DFT (LDA) predicts that a neutral Ni vacancy in Ni2VPO7 in Cm (33-atom cell) has a net spin moment of the cell of 8 μB and a largest spin moment on one atom of 1.571 μB.
DFT-r2SCAN gives Nb_Pd^{0} in NbPdGe in P-62m, No. 189 (27-atom cell) a mean outward shift of the defect site's first shell of neighbours of 0.107 Å and a largest shift of a host atom of 0.160 Å.
DFT-r2SCAN gives V_Ca^{0} in CaAgBi in Cmc21, No. 36 (24-atom cell) a computed gap between filled and empty levels of 0.000 eV.
r2SCAN+SOC predicts that La4Sc in I4/mmm (remark: doubtful: it includes the strain energy of another functional's geometry) has an energy of formation of 0.03 eV/atom.
HISS gives Ag_Bi^{0} in Pd6AgBi in P4/mmm, No. 123 (32-atom cell) a density of states within about 0.4 eV of the Fermi level of 0.510 states/eV per atom.
r2SCAN-L gives ZrTiFe4Zn40 in F-43m, No. 216 a density of states within about 0.4 eV of the Fermi level of 0.332 states/eV per atom and an energy of mixing from ZrFe2Zn20 and TiFe2Zn20 in the Fd-3m structure of -0.077 meV/atom.
HSE12s gives the (010) surface of Au2Sn2Sb in Cmc21 (18.8 Å film) a density of states within about 0.2 eV of the Fermi level of 0.386 states/eV per atom.
DFT-r2SCAN predicts that SrIrCoSi2 in I-4m2, No. 119 has a lattice constant a of 4.031 Å and a lattice constant c of 10.63 Å.
DFT-r2SCAN predicts that Si_Al in TiCu3Al2 in P63/mmc, No. 194 (1 in 12) has a lattice constant a of 4.097 Å, a lattice constant c of 11.08 Å, a mean distance from the doped site to its 7 nearest neighbours of 2.491 Å and a change in volume per atom of -0.518 %.
DFT-r2SCAN predicts that Hf2PdAu3 in P4mm, No. 99 has an energy of formation of -0.73 eV/atom.
r2SCAN+SOC gives Cu_Zn in ZnAl in P4/mmm, No. 123 (1 in 16) a density of states within about 0.4 eV of the Fermi level of 0.294 states/eV per atom.
DFT-HSE06 gives the (100) surface plane of HfVGa in P4/nmm, No. 129 (3.7 Å film) a work function of 3.79 eV.
EAM (force field) gives TiPt2Cu in P4/mmm, No. 123 an elastic constant C11 of 161.0 GPa, an elastic constant C12 of 184.1 GPa, an elastic constant C13 of 159.3 GPa, an elastic constant C33 of 241.8 GPa and an elastic constant C44 of 62.30 GPa.
DFT-PBEsol gives the (010) surface plane of Cs2BeO2 in C2/m, No. 12 (11.7 Å film) a surface energy of 0.15 J/m2.
PET-OMAD-S (machine-learned potential) gives Te_Zn^{0} (site 3 of 3) in CdZn3S2Te2 in Pm, No. 6 (32-atom cell, from the pure elements) a defect formation energy of 2.80 eV.
DFT-PBEsol predicts that O_N in HfN (hafnium nitride) in P63/mmc, No. 194 (1 in 16) has a density of states within about 0.4 eV of the Fermi level of 0.205 states/eV per atom.
optB88-vdW predicts that Tl_In in BiInO3 (bismuth indate) in R3c, No. 161 (1 in 8) (remark: doubtful: it includes the strain energy of another functional's geometry) has a substitution energy of 2.44 eV.
DFT-HSE06 predicts that Cd_Au in NbAu2 in P6/mmm, No. 191 (1 in 18) has a substitution energy of 0.57 eV.
r2SCAN+SOC gives Hf_Sc in Sc4Zr in C2/m, No. 12 (1 in 24) (remark: doubtful: it includes the strain energy of another functional's geometry) a substitution energy of 0.05 eV.
DFT-r2SCAN predicts that the (010) surface of KGeF2Cl in P21/m (11.7 Å film) has an electron affinity of 2.29 eV.
r2SCAN-L predicts that PdAu2 in R-3m, No. 166 (remark: doubtful: it includes the strain energy of another functional's geometry) has an energy of formation of -0.05 eV/atom.
DFT-PBEsol predicts that the (001) surface plane of CaCu4P2 in P42/mnm, No. 136 (5.6 Å film) has a density of states within about 0.2 eV of the Fermi level of 0.366 states/eV per atom.
DFT-r2SCAN gives Te_S^{0} in Ca3STe2 in P63/mmc, No. 194 (36-atom cell, from the pure elements) a defect formation energy of 0.75 eV.
DFT-r2SCAN gives InAl2Ga2P3As2 in Cm, No. 8 a computed band gap of 1.81 eV.
DFT (LDA) gives Bi_Si in InSiTe3 in P-31m, No. 162 (16.7% Bi) a computed gap between filled and empty levels of 0.000 eV.
r2SCAN+rVV10 predicts that N_i^{0} in NbWGeSi3 in P4mm, No. 99 (24-atom cell) has a density of states within about 0.4 eV of the Fermi level of 0.304 states/eV per atom.
DFT-HSE06 gives a neutral Ba-on-Bi antisite in BaAu3Bi3 in P63/m (28-atom cell) a density of states within about 0.4 eV of the Fermi level of 0.315 states/eV per atom.
PET-OMat-S (machine-learned potential) gives the (010) surface plane of TiNbAl6 in C2/m, No. 12 (5.7 Å film) a surface energy of 1.80 J/m2.
rigid-ion Morse (force field) predicts that CaSn3GeO9 in C2, No. 5 (remark: doubtful: it relaxed to a cell whose proportions differ from the given one's by over 8%) has a volume of 15.3 Å³/atom.
DFT-PBEsol predicts that Zn_Zr^{0} (13-fold site) in Zr6FeZn in C2/m, No. 12 (32-atom cell, from the pure elements) has a defect formation energy of 0.25 eV.
HSE06+D3(BJ) gives Ga8TaTe7 in P-3m1, No. 164 (far pair) a density of states within about 0.4 eV of the Fermi level of 0.180 states/eV per atom.
DFT-r2SCAN predicts that Ba8ZnHg3O12 in P1 has a volume of 19.0 Å³/atom.